formula, symmetry, case, theory, remark, surface energy [J/m2]
Fe2PtNi(110) surface, Pmmm, 4.2 Å film, WC, doubtful: it includes the strain energy of another functional's geometry, 2.39